DFT results

MgHg3O4 (Pm) by r2SCAN meta-GGA => theoretical density 8.896 g/cm³, average nearest-neighbor distance 2.109 angstrom, a-axis lattice constant 5.871 angstrom, cell parameter along the b axis 3.479 angstrom, unit-cell parameter c 6.306 angstrom, β (conventional cell) 90.16 °
Fe2NiNO (I4mm, No. 107) by DFT (PBE) => a-axis lattice constant 2.794 angstrom, unit-cell parameter c 13.11 angstrom, theoretical density 6.505 g/cm³, average nearest-neighbor distance 1.939 angstrom, distance from iron to the closest atom in its first coordination shell 1.981 angstrom, distance from iron to the furthest atom in its first coordination sphere 2.101 angstrom
θ-Ni2Si, at 6 GPa by DFT (PBEsol) => DOS within ~0.2 eV of E_F 0.541 states/eV per atom
KLaSn2O6 (P4/mmm, No. 123), started as P4/mmm by r2SCAN meta-GGA => formation energy from the elements -2.37 eV atom⁻¹